Within r²SCAN, the (C_Ge + Sb_Ge) complex in germanium (at the experimental lattice parameters, charge state +1) is found to have an average Bader charge of 3 Ge atoms 2.7 Å from the defect center of 0.33 e, an average Bader charge of 3 Ge atoms 3.3 Å from the defect center of -0.01 e, an average Bader charge of 5 Ge atoms 4.0 Å from the defect center of -0.01 e, an average Bader charge of 3 Ge atoms 4.8 Å from the defect center of -0.01 e and an average Bader charge of 2 Ge atoms 5.2 Å from the defect center of 0.00 e.